Computed values

| crystal | space group | functional | lowest wavenumber of the cell-doubling phonons calculated with r2SCAN (negative if imaginary) [1/cm] | maximum Γ-point phonon frequency ω_max (r²SCAN, no non-analytic term correction) [1/cm] | softest optical mode frequency at the Γ point (r2SCAN, negative for an unstable mode) [1/cm] | upper limit of the r2SCAN phonon spectrum [1/cm] | r²SCAN minimum phonon frequency (negative if imaginary, otherwise set to 0) [1/cm] |
|---|---|---|---|---|---|---|---|
| Ag₄CuI₅ | P4/n | r2SCAN+rVV10, harmonic | -22 | 137 | -14 | 140 | -22 |